{"compound": "ZrO₂ in non-crystalline form", "system": "reaction Zr-O + H2 → Zr-H + H-O of one molecule with one Zr-O bond, one representative bond, d(Zr–O) = 2.02 Å, forming ∠Zr–O–Zr = 107° and 145°, attacked Zr bound to 7 O, leaving O to 3 Zr", "method": "r2SCAN+rVV10", "remark": "a learned potential made the glass; other bonds change too; the attacked bond doesn't fully break", "zero-point energy correction to the transition-state energy relative to the free gas and the empty glass [eV]": 0.20, "ZPVE contribution to the reaction energy ΔEr (w.r.t. the gas-phase reactant and guest-free glass) [eV]": 0.23}
{"compound": "silicon-rich amorphous SiN:H containing 13 at.% hydrogen (modeled as Si₅₂N₅₆H₁₆)", "system": "reaction Si-N + H2 → Si-H + H-N of one molecule with one Si-N bond, at one 1.79 Å bond picked as typical, with the attacked Si bonded to 1 H, 2 N and 1 Si, and the leaving N to 3 Si at angles of 108° and 115° to the bond", "method": "r2SCAN+rVV10", "remark": "the glass is a bond-switching model; other bonds change too", "zero-point energy correction to the transition-state energy relative to the free gas and the empty glass [eV]": 0.15}
{"compound": "amorphous SiO2 with one OH group to six Si (modelled as Si36O75H6)", "system": "reaction Si-OH + H2O → Si-OH + H2O of one molecule with one Si-OH bond, at one 1.6 Å bond picked as typical, with the attacked Si bonded to 4 O, and the leaving O to 1 H and 1 Si at an angle of 126° to the bond", "method": "r2SCAN+rVV10", "remark": "the glass is a bond-switching model", "zero-point energy correction to the transition-state energy relative to the free gas and the empty glass [eV]": 0.03}
{"compound": "a-Al₂O₃ with an OH site density of 7.2 sites/nm²", "system": "reaction C6H6N* + H2 → aniline + H* at a full inhibitor layer of aniline (bound by aniline + OH* → C6H6N* + H2O; 4.5 per nm²), 1.11 nm² supercell", "method": "r2SCAN+rVV10", "remark": "one patch of a glass that a learned potential made; the slab has a lower form", "zero-point correction to the TS energy referenced to the separated reactants [eV]": 0.14}
{"compound": "SiO₂ (amorphous, free surface OH: 1.4 nm⁻²)", "system": "etch step (*O)3Si(OH) + HF(g) → (*O)2SiF(OH) + *OH (HF breaking the Si-O back bond), Si site with initial Si-O bond lengths of 1.62, 1.64, 1.64 and 1.66 Å, cleavage of the 1.64 Å bond, 1.45 nm² surface cell", "method": "r2SCAN+rVV10", "remark": "one patch of a glass that a learned potential made; one site of one small amorphous model; the surface is metastable, as it has a lower form", "zero-point vibrational energy (ZPVE) contribution to the transition state energy relative to isolated reactants [eV]": 0.01, "ΔE_ZPE for forming the product from the separated reactants [eV]": 0.13}
{"compound": "amorphous MgSiO3", "system": "reaction Si-O + HF → Si-F + H-O of one molecule with one Si-O bond, at one 1.62 Å bond picked as typical, with the attacked Si bonded to 4 O, and the leaving O to 1 Si and 2 Mg at angles of 98° and 130° to the bond", "method": "r2SCAN+rVV10", "remark": "a learned potential made the glass; other bonds change too; the highest of 2 saddles; rough, as the saddle's unstable mode wasn't resolved", "zero-point energy correction to the transition-state energy relative to the free gas and the empty glass [eV]": 0.12}
{"compound": "GeO₂ in non-crystalline form", "system": "reaction Ge-O + HF → Ge-F + H-O of one molecule with one Ge-O bond, for one 1.73 Å Ge–O bond chosen for its low-energy transition state, attacked Ge coordinated by 4 O, leaving O by 2 Ge, Ge–O–Ge angle 130°", "method": "r2SCAN+rVV10", "remark": "a learned potential made the glass; other bonds change too; rough, as the saddle's unstable mode wasn't resolved; the attacked bond doesn't fully break", "zero-point energy correction to the transition-state energy relative to the free gas and the empty glass [eV]": 0.02}
{"compound": "Si₂N₂O in non-crystalline form", "system": "reaction Si-O + HF → Si-F + H-O of one molecule with one Si-O bond, one bond chosen as representative, 1.61 Å long, coordination 3 O + 1 N at the attacked Si and 2 Si at the leaving O, angle at that O 122°", "method": "r2SCAN+rVV10", "remark": "a learned potential made the glass; other bonds change too; the highest of 2 saddles; the attacked bond doesn't fully break", "zero-point energy correction to the transition-state energy relative to the free gas and the empty glass [eV]": 0.01}
{"compound": "amorphous silicon nitride with 20 at.% incorporated H (SiN:H, simulated as Si₄₄N₆₂H₂₆)", "system": "reaction Si-N + H2O → Si-OH + H-N of one molecule with one Si-N bond, one representative bond, d(Si–N) = 1.76 Å, forming ∠Si–N–Si = 120° and 122°, attacked Si bound to 4 N, leaving N to 3 Si", "method": "r2SCAN+rVV10", "remark": "the glass is a bond-switching model; the attacked bond doesn't fully break", "zero-point energy correction to the transition-state energy relative to the free gas and the empty glass [eV]": 0.04}
{"compound": "amorphous silicon oxyfluoride (SiOF) whose F atomic fraction is 7% (represented by Si₃₆F₈O₆₈)", "system": "reaction Si-O + NH3 → Si-NH2 + H-O of one molecule with one Si-O bond, at one 1.63 Å bond selected for low transition-state and product energies, attacked Si coordinated by 4 O, leaving O by 2 Si, Si–O–Si angle 123°", "method": "r2SCAN+rVV10", "remark": "the glass is a bond-switching model", "zero-point energy correction to the transition-state energy relative to the free gas and the empty glass [eV]": 0.08, "ZPVE contribution to the reaction energy ΔEr (w.r.t. the gas-phase reactant and guest-free glass) [eV]": 0.09}
{"compound": "amorphous Si₃₆N₂₂C₂₈H₅₄ (SiCN:H, [H] = 39 at.%)", "system": "reaction Si-N + HBr → Si-Br + H-N of one molecule with one Si-N bond, one typical 1.77 Å Si–N bond, bonded neighbours: 1 N and 3 C for the target Si, 3 Si for the outgoing N, whose back-bonds lie at 113° and 119° to the bond", "method": "r2SCAN+rVV10", "remark": "the glass is a bond-switching model; the highest of 2 saddles; rough, as the saddle's unstable mode wasn't resolved", "zero-point energy correction to the transition-state energy relative to the free gas and the empty glass [eV]": 0.13}
{"compound": "Si₂₈B₆P₄O₇₅ model of BPSG with three B and two P for every 14 Si", "system": "reaction Si-O + H2O → Si-OH + H-O of one molecule with one Si-O bond, attack on Si bonded to 4 O, cleaving one typical 1.61 Å bond to O that bridges 2 Si at 144°", "method": "r2SCAN+rVV10", "remark": "the glass is a bond-switching model", "zero-point energy correction to the transition-state energy relative to the free gas and the empty glass [eV]": 0.03, "ZPVE contribution to the reaction energy ΔEr (w.r.t. the gas-phase reactant and guest-free glass) [eV]": 0.11}
{"compound": "clean Si(001)-2×1 with rebonded SB steps", "system": "reaction SiH3CH3(g) → SiH2CH3* + H* (dissociative adsorption) at two neighbouring rebonded atoms at a step's foot (bare Si and bare Si), 4.73 nm² cell", "method": "r2SCAN+rVV10", "remark": "the steps were kept buckled, though a level form with spins is lower in some methods", "zero-point vibrational energy (ZPVE) correction to the TS energy, relative to the separated reactants [eV]": -0.02}
{"compound": "amorphous hydrogenated silicon with 10 at.% hydrogen content (simulated as H₁₂Si₁₀₈)", "system": "reaction Si-H + H2 → Si-H + H2 of one molecule with one Si-H bond, at one 1.49 Å bond picked as typical, with the attacked Si bonded to 1 H and 3 Si, and the leaving H to 1 Si", "method": "r2SCAN+rVV10", "remark": "a learned potential made the glass; other bonds change too; some cells of the glass have a lower form", "zero-point energy correction to the transition-state energy relative to the free gas and the empty glass [eV]": 0.04}
{"compound": "amorphous Si₄₆N₃₂C₂₆H₂₈ (SiCN:H, [H] = 21 at.%)", "system": "reaction Si-H + NH3 → Si-NH2 + H2 of one molecule with one Si-H bond, local environment of one typical 1.47 Å bond: 1 H, 2 N and 1 C around the attacked Si, 1 Si on the leaving H", "method": "r2SCAN+rVV10", "remark": "the glass is a bond-switching model; other bonds change too; this glass's gap and easiest reactions may be those of defects; the highest of 2 saddles", "zero-point energy correction to the transition-state energy relative to the free gas and the empty glass [eV]": 0.11}
{"compound": "AlN in non-crystalline form", "system": "reaction Al-N + NH3 → Al-NH2 + H-N of one molecule with one Al-N bond, for one 1.86 Å bond chosen for a low-energy transition state, attacked Al bonded to 4 N, leaving N bonded to 4 Al at 86°, 107° and 162° to that bond", "method": "r2SCAN+rVV10", "remark": "a learned potential made the glass; other bonds change too; the attacked bond doesn't fully break", "zero-point energy correction to the transition-state energy relative to the free gas and the empty glass [eV]": -0.01, "ZPVE contribution to the reaction energy ΔEr (w.r.t. the gas-phase reactant and guest-free glass) [eV]": 0.10}
{"compound": "H-containing amorphous SiBCN (8 at.% H, simulated as Si₂₈B₂₄N₅₄C₈H₁₀)", "system": "reaction B-N + HF → B-F + H-N of one molecule with one B-N bond, at one 1.44 Å bond picked for a low transition state, with the attacked B bonded to 3 N, and the leaving N to 1 H, 1 B and 1 Si at angles of 116° and 118° to the bond", "method": "r2SCAN+rVV10", "remark": "the glass is a bond-switching model; this glass's gap and easiest reactions may be those of defects; the highest of 2 saddles; the attacked bond doesn't fully break", "zero-point energy correction to the transition-state energy relative to the free gas and the empty glass [eV]": 0.00}
{"compound": "β-Si₃N₄(0001) surface with 6.0 NH₂/nm² and 6.0 NH/nm²", "system": "reaction N-H* + SiHCl3 → N-SiHCl2* + HCl (first ligand exchange), 1.50 nm² surface cell", "method": "r2SCAN+rVV10", "zero-point vibrational energy (ZPVE) correction to the TS energy, relative to the separated reactants [eV]": -0.05, "change in zero-point energy from the separated reactants to the separated products [eV]": -0.12}
{"compound": "carbon-bridged OSG (SiCOH) with bridging CH₂:O = 1:3 (model Si₃₂C₁₆O₄₈H₃₂)", "system": "reaction Si-C + H2 → Si-H + H-C of one molecule with one Si-C bond, at one 1.88 Å Si–C linkage selected for a low-energy saddle point, target Si bonded to 1 O and 3 C, leaving C to 2 H and 2 Si, with Si–C–X angles of 107°, 108° and 117°", "method": "r2SCAN+rVV10", "remark": "the glass is a bond-switching model; other bonds change too", "zero-point energy correction to the transition-state energy relative to the free gas and the empty glass [eV]": 0.14}
{"compound": "Cu₂O(100) with 5.6 bridging OH/nm² (model of native copper oxide)", "system": "reaction O-H* + Mo(MeCp)(CO)2(NO) → O-Mo(CO)2(NO)* + MeCpH (Mo(MeCp)(CO)2(NO) = dicarbonyl(methylcyclopentadienyl)(nitrosyl)molybdenum), 1.43 nm² supercell", "method": "r2SCAN+rVV10", "zero-point correction to the TS energy referenced to the separated reactants [eV]": -0.12}
{"compound": "organosilicate glass (SiCOH) with one methyl group to each Si (modelled as Si22C22O33H66)", "system": "reaction Si-CH3 + NH3 → Si-NH2 + CH4 of one molecule with one Si-CH3 bond, at one 1.84 Å bond picked as typical, with the attacked Si bonded to 3 O and 1 C, and the leaving C to 3 H and 1 Si at angles of 109°, 111° and 113° to the bond", "method": "r2SCAN+rVV10", "remark": "the glass is a bond-switching model", "zero-point energy correction to the transition-state energy relative to the free gas and the empty glass [eV]": -0.05, "zero-point vibrational energy correction to ΔE_rxn (from the separated molecule and glass, by-product taken out to the gas phase) [eV]": 0.00}
{"compound": "SiOₓ (amorphous, x = 1.75, cell formula Si₄₀O₇₀)", "system": "reaction Si-Si + HF → Si-F + H-Si of one molecule with one Si-Si bond, local geometry of one site picked for a low-lying saddle point: 2.37 Å bond from the attacked Si (bound to 3 O, 1 Si) to the leaving Si (bound to 3 O, 1 Si, angles to the bond 107°, 110° and 112°)", "method": "r2SCAN+rVV10", "remark": "the glass is a bond-switching model; other bonds change too; the highest of 2 saddles; a higher saddle may lie on the way", "zero-point energy correction to the transition-state energy relative to the free gas and the empty glass [eV]": -0.03}
{"compound": "phosphosilicate glass with one P to eight Si (modelled as Si32P4O74)", "system": "reaction P-O + NH3 → P-NH2 + H-O of one molecule with one P-O bond, at one 1.56 Å bond picked as typical, with the attacked P bonded to 4 O, and the leaving O to 1 P and 1 Si at an angle of 143° to the bond", "method": "r2SCAN+rVV10", "remark": "the glass is a bond-switching model; the highest of 2 saddles; the H passes by way of another atom; a higher saddle may lie on the way", "zero-point energy correction to the transition-state energy relative to the free gas and the empty glass [eV]": 0.00}
{"compound": "threefold-coordinated (sp²) amorphous BN", "system": "reaction B-N + H2 → B-H + H-N of one molecule with one B-N bond, one representative bond, d(B–N) = 1.44 Å, forming ∠B–N–B = 110° and 119°, attacked B bound to 3 N, leaving N to 3 B", "method": "r2SCAN+rVV10", "remark": "the glass is a bond-switching model; other bonds change too", "zero-point energy correction to the transition-state energy relative to the free gas and the empty glass [eV]": 0.18}
{"compound": "hydroxylated (0001) surface of wurtzite-type ZnO, bearing 5.6 bridging OH groups per square nanometre", "system": "reaction O-H* + SiH3(NiPr2) → O-SiH3* + HNiPr2 (first ligand exchange), 1.08 nm² surface cell", "method": "r2SCAN+rVV10", "remark": "the polar slab has an unscreened field", "zero-point vibrational energy (ZPVE) correction to the TS energy, relative to the separated reactants [eV]": -0.02, "change in zero-point energy from the separated reactants to the separated products [eV]": 0.07}
{"compound": "hydroxylated rutile SnO2(110), with 4.7 terminal OH and 4.7 bridging OH per nm²", "system": "reaction O-H* + HfCl4 → O-HfCl3* + HCl (first ligand exchange), 1.29 nm² cell", "method": "r2SCAN+rVV10", "remark": "sensitive to the slab's thickness", "zero-point vibrational energy (ZPVE) correction to the TS energy, relative to the separated reactants [eV]": -0.04, "change in zero-point energy from the separated reactants to the separated products [eV]": -0.12}
{"compound": "Al₂SiO₅ in non-crystalline form", "system": "reaction Al-O + H2O → Al-OH + H-O of one molecule with one Al-O bond, at one 1.7 Å bond selected for low transition-state and product energies, attacked Al coordinated by 4 O, leaving O by 2 Al, Al–O–Al angle 126°", "method": "r2SCAN+rVV10", "remark": "a learned potential made the glass; other bonds change too; the attacked bond doesn't fully break", "zero-point energy correction to the transition-state energy relative to the free gas and the empty glass [eV]": 0.01, "ZPVE contribution to the reaction energy ΔEr (w.r.t. the gas-phase reactant and guest-free glass) [eV]": 0.14}
{"compound": "amorphous CaMgSi2O6", "system": "reaction Ca-O + H2O → Ca-OH + H-O of one molecule with one Ca-O bond, at one 2.27 Å bond picked as typical, with the attacked Ca bonded to 6 O, and the leaving O to 1 Si and 2 Ca at angles of 117° and 135° to the bond", "method": "r2SCAN+rVV10", "remark": "a learned potential made the glass; other bonds change too; the attacked bond doesn't fully break", "zero-point energy correction to the transition-state energy relative to the free gas and the empty glass [eV]": 0.08, "ZPVE contribution to the reaction energy ΔEr (w.r.t. the gas-phase reactant and guest-free glass) [eV]": 0.08}
{"compound": "TiN(111), with a full layer of O in the places of the next N, and H on one O in three", "system": "reaction O-H* + MoO2Cl2 → O-MoO2Cl* + HCl (first ligand exchange), 0.93 nm² surface cell", "method": "r2SCAN+rVV10", "zero-point vibrational energy (ZPVE) correction to the TS energy, relative to the separated reactants [eV]": -0.10, "change in zero-point energy from the separated reactants to the separated products [eV]": -0.13}
{"compound": "La₂Si₂O₇ in non-crystalline form", "system": "reaction La-O + H2O → La-OH + H-O of one molecule with one La-O bond, single 2.16 Å bond picked for low TS energy, attacked La 6-fold coordinated by O, leaving O 3-fold coordinated by La with its other bonds at 127° and 138° to this one", "method": "r2SCAN+rVV10", "remark": "a learned potential made the glass; the attacked bond doesn't fully break; a higher saddle may lie on the way", "zero-point energy correction to the transition-state energy relative to the free gas and the empty glass [eV]": -0.01}
{"compound": "amorphous MoO₃ with 4.1 × 10¹⁴ OH/cm² (model of Mo native oxide)", "system": "reaction C3H9OSi* + H2O → C3H10OSi + OH* at a full inhibitor layer of (dimethylamino)trimethylsilane (bound by SiMe3(NMe2) + H* → SiC3H9* + C2H7N; 2.7 per nm²), 1.46 nm² supercell", "method": "r2SCAN+rVV10", "remark": "one patch of a glass that a learned potential made", "zero-point correction to the TS energy referenced to the separated reactants [eV]": 0.02}
{"compound": "fluorinated (010)-oriented beta-phase Ga₂O₃, fluorine areal density 11.6×10¹⁴ cm⁻²", "system": "ligand transfer F* + Al(C2H5)3 → C2H5* + AlF(C2H5)2, which hands C2H5 to a top Ga atom (originally bonded to 3 F and 2 O), 1.37 nm² surface cell", "method": "r2SCAN+rVV10", "remark": "the saddle may be that of another motion; the surface is metastable, as it has a lower form", "ZPE correction to ETS (referenced to separated reactants) [eV]": 0.02}